* WIrO₄ (Cmmm), -2.4% uniaxial strain along [010]: PBE density of states N(E) averaged over approximately EF ± 0.2 eV 0.277 states/eV per atom
* CaMgNCl (I-4m2): mBJ harmonic average of the effective mass of holes over crystal directions 1.422 m_0
* InSn₅ (F222), -1% biaxial strain in the (001) plane: PET-OMat-S (machine-learned potential) elastic strain energy 1.301 meV atom⁻¹, average in-plane stress (tensile positive) -0.756 GPa
* LuBiAl₂O₆ (P4/mmm): r2SCAN electron effective mass 0.36 m_0
* Cu₃CSe (Amm2), +0.8% uniaxial strain along [010]: PBE maximum first-shell bond length around copper 2.065 Å, average lateral strain -0.332 %
* TiMoAl₆ (P4/mmm): PBE formation enthalpy -0.36 eV/atom
* V3Fe3Ga2C2 (P-4m2): RPBE net magnetic moment μ 0.48 μB per atom
* Mn2Pt3Ni3 (P4mm), +1% uniaxial strain along [100]: PBEsol average volume per atom 12.8 Å³ per atom